Calculated properties

anatase titanium dioxide, Co-on-Ti substitution, total magnetic moment 3 μB for q = +2 and 2 μB for q = +1, metastable configuration at q = +1
functional: DD-r2SCAN
remark: the same atoms are lower as another defect; the spin is unsure; such values missed their lab check
relaxation energy in charge state +2, from the equilibrium geometry of charge state +1: 0.72 eV
HR factor, q = +2, starting at the q = +1 geometry: 14
effective mode energy in charge state +2, one-dimensional +2/+1 configuration coordinate: 42 meV
relaxation energy in charge state +1, from the equilibrium geometry of charge state +2: 0.81 eV
HR factor, q = +1, starting at the q = +2 geometry: 15
effective mode energy in charge state +1, one-dimensional +2/+1 configuration coordinate: 43 meV

HZO in Pc, F-on-O substitution neighboring H in an interstitial position, on the O sublattice with 1 Hf and 2 Zr neighbours, average bond length 2.11 Å, total magnetization 1 μB for q = -1 and 0 μB for q = -2
functional: HSE06 hybrid DFT
remark: one charge is never the lowest (negative U); such values missed their lab check
relaxation energy in charge state -1, from the equilibrium geometry of charge state -2: 1.28 eV

monoclinic zirconium dioxide in P2_1/c, As-on-O substitution, on O bonded to 3 Zr at 2.09 Å on average, magnetization 0 μB per cell at charge +7 and 1 μB per cell at charge +6
functional: HSE06 hybrid DFT
remark: it has rearranged away from the named sites; one charge is never the lowest (negative U); an unsure charge correction; such values missed their lab check
relaxation energy in charge state +7, from the equilibrium geometry of charge state +6: 2.27 eV
relaxation energy in charge state +6, from the equilibrium geometry of charge state +7: 1.99 eV

zinc telluride, Te-site vacancy, spin state with total moment 1 μB for defect charge +1 and 0 μB for defect charge 0
functional: r2SCAN meta-GGA
remark: one charge is never the lowest (negative U); such values missed their lab check
relaxation energy in charge state 0, from the equilibrium geometry of charge state +1: 1.30 eV

monoclinic hafnia, N-on-O substitution neighboring an O-site vacancy, at O sites with 3 Hf neighbors (average 2.08 Å) and 3 Hf neighbors (average 2.08 Å), spin moment 1 μB in the +2 charge state and 0 μB in the +1 charge state, with the +1 charge state in a metastable structure
functional: HSE06 hybrid DFT
remark: one charge is never the lowest (negative U); such values missed their lab check
relaxation energy in charge state +2, from the equilibrium geometry of charge state +1: 1.18 eV
HR factor, q = +2, starting at the q = +1 geometry: 36
effective mode energy in charge state +2, one-dimensional +2/+1 configuration coordinate: 28 meV
relaxation energy in charge state +1, from the equilibrium geometry of charge state +2: 1.21 eV
HR factor, q = +1, starting at the q = +2 geometry: 34
effective mode energy in charge state +1, one-dimensional +2/+1 configuration coordinate: 30 meV

sinoite (disilicon dinitride oxide), Mn-on-Si substitution, spin state with total moment 3 μB for defect charge 0 and 4 μB for defect charge -1
functional: HSE06 hybrid DFT
remark: such values missed their lab check
relaxation energy in charge state 0, from the equilibrium geometry of charge state -1: 0.92 eV
HR factor, q = 0, starting at the q = -1 geometry: 15
effective mode energy in charge state 0, one-dimensional 0/-1 configuration coordinate: 52 meV
relaxation energy in charge state -1, from the equilibrium geometry of charge state 0: 1.00 eV
HR factor, q = -1, starting at the q = 0 geometry: 17
effective mode energy in charge state -1, one-dimensional 0/-1 configuration coordinate: 51 meV

aluminum nitride, Al-site vacancy neighboring a N-site vacancy, spin state with total moment 0 μB for defect charge +2 and 1 μB for defect charge +1
functional: HISS
remark: the spin is unsure; may be a broken-symmetry spin state; such values missed their lab check
relaxation energy in charge state +2, from the equilibrium geometry of charge state +1: 0.87 eV
HR factor, q = +2, starting at the q = +1 geometry: 13
effective mode energy in charge state +2, one-dimensional +2/+1 configuration coordinate: 59 meV
relaxation energy in charge state +1, from the equilibrium geometry of charge state +2: 0.90 eV
HR factor, q = +1, starting at the q = +2 geometry: 13
effective mode energy in charge state +1, one-dimensional +2/+1 configuration coordinate: 62 meV

cubic BAs in F-43m, interstitial H, net spin 1 μB at charge 0 and 0 μB at charge -1, in a metastable form at charge -1
functional: DD-r2SCAN
remark: such values missed their lab check
relaxation energy in charge state 0, from the equilibrium geometry of charge state -1: 0.17 eV
HR factor, q = 0, starting at the q = -1 geometry: 7.3
effective mode energy in charge state 0, one-dimensional 0/-1 configuration coordinate: 23 meV
relaxation energy in charge state -1, from the equilibrium geometry of charge state 0: 0.13 eV
HR factor, q = -1, starting at the q = 0 geometry: 6.8
effective mode energy in charge state -1, one-dimensional 0/-1 configuration coordinate: 19 meV

antiferrodistortive STO, Mo-on-Ti substitution, spin state with total moment 1 μB for defect charge +1 and 2 μB for defect charge 0
functional: r2SCAN meta-GGA
remark: depends on the cell's size; may include a distortion of the host itself; such values missed their lab check
relaxation energy in charge state +1, from the equilibrium geometry of charge state 0: 0.63 eV
HR factor, q = +1, starting at the q = 0 geometry: 14
effective mode energy in charge state +1, one-dimensional +1/0 configuration coordinate: 30 meV
effective mode energy in charge state 0, one-dimensional +1/0 configuration coordinate: 26 meV

fluorite calcium fluoride, La-on-Ca substitution, total magnetic moment 1 μB for q = 0 and 0 μB for q = -1, metastable configuration at q = 0
functional: HSE06 hybrid DFT
remark: such values missed their lab check
relaxation energy in charge state 0, from the equilibrium geometry of charge state -1: 1.30 eV
HR factor, q = 0, starting at the q = -1 geometry: 33
effective mode energy in charge state 0, one-dimensional 0/-1 configuration coordinate: 31 meV
relaxation energy in charge state -1, from the equilibrium geometry of charge state 0: 1.24 eV
HR factor, q = -1, starting at the q = 0 geometry: 30
effective mode energy in charge state -1, one-dimensional 0/-1 configuration coordinate: 32 meV

β-silicon nitride in P6_3/m, Ge-on-Si substitution neighboring a Hf-on-Si substitution, spin state with total moment 0 μB for defect charge 0 and 1 μB for defect charge -1
functional: HSE06 hybrid DFT
remark: one charge is never the lowest (negative U); the pair isn't bound at some charges; such values missed their lab check
relaxation energy in charge state 0, from the equilibrium geometry of charge state -1: 1.07 eV
HR factor, q = 0, starting at the q = -1 geometry: 25
effective mode energy in charge state 0, one-dimensional 0/-1 configuration coordinate: 36 meV
relaxation energy in charge state -1, from the equilibrium geometry of charge state 0: 0.86 eV
HR factor, q = -1, starting at the q = 0 geometry: 21
effective mode energy in charge state -1, one-dimensional 0/-1 configuration coordinate: 34 meV

IGZO in P2/m, Al-on-Ga substitution neighboring a Ga-site vacancy, cation-ordered cell, M = 1 μB at charge -2, M = 0 μB at charge -3, metastable structure in charge state -3
functional: HISS
remark: such values missed their lab check
relaxation energy in charge state -2, from the equilibrium geometry of charge state -3: 1.33 eV
HR factor, q = -2, starting at the q = -3 geometry: 50
effective mode energy in charge state -2, one-dimensional -2/-3 configuration coordinate: 23 meV
relaxation energy in charge state -3, from the equilibrium geometry of charge state -2: 1.55 eV
HR factor, q = -3, starting at the q = -2 geometry: 58
effective mode energy in charge state -3, one-dimensional -2/-3 configuration coordinate: 24 meV

α-Al2O3 in R-3c, Ge on Al's site next to a vacancy of O, net spin 1 μB at charge 0 and 0 μB at charge -1
functional: r2SCAN meta-GGA
remark: such values missed their lab check
relaxation energy in charge state 0, from the equilibrium geometry of charge state -1: 1.25 eV
HR factor, q = 0, starting at the q = -1 geometry: 21
effective mode energy in charge state 0, one-dimensional 0/-1 configuration coordinate: 50 meV
relaxation energy in charge state -1, from the equilibrium geometry of charge state 0: 1.26 eV
HR factor, q = -1, starting at the q = 0 geometry: 20
effective mode energy in charge state -1, one-dimensional 0/-1 configuration coordinate: 52 meV

diamond (carbon), substitutional Mg neighboring H in an interstitial position, spin state with total moment 2 μB for defect charge +1 and 1 μB for defect charge 0
functional: r2SCAN meta-GGA
remark: such values missed their lab check
relaxation energy in charge state +1, from the equilibrium geometry of charge state 0: 0.15 eV
HR factor, q = +1, starting at the q = 0 geometry: 2.5
effective mode energy in charge state +1, one-dimensional +1/0 configuration coordinate: 62 meV
effective mode energy in charge state 0, one-dimensional +1/0 configuration coordinate: 63 meV
emission bandwidth at 0 K for hole capture by a center of charge 0: 0.21 eV

silicon, substitutional In neighboring substitutional Se, spin state with total moment 0 μB for defect charge +1 and 1 μB for defect charge 0
functional: HSE06 hybrid DFT
remark: such values missed their lab check
relaxation energy in charge state +1, from the equilibrium geometry of charge state 0: 0.05 eV
HR factor, q = +1, starting at the q = 0 geometry: 3.2
effective mode energy in charge state +1, one-dimensional +1/0 configuration coordinate: 16 meV
relaxation energy in charge state 0, from the equilibrium geometry of charge state +1: 0.04 eV
HR factor, q = 0, starting at the q = +1 geometry: 2.9
effective mode energy in charge state 0, one-dimensional +1/0 configuration coordinate: 15 meV

3C-silicon carbide in F-43m, C-site vacancy, spin state with total moment 0 μB for defect charge +2 and 1 μB for defect charge +1
functional: HSE06 hybrid DFT
remark: such values missed their lab check
relaxation energy in charge state +2, from the equilibrium geometry of charge state +1: 0.62 eV
HR factor, q = +2, starting at the q = +1 geometry: 14
effective mode energy in charge state +2, one-dimensional +2/+1 configuration coordinate: 42 meV
effective mode energy in charge state +1, one-dimensional +2/+1 configuration coordinate: 39 meV
emission bandwidth at 0 K for hole capture by a center of charge +1: 0.43 eV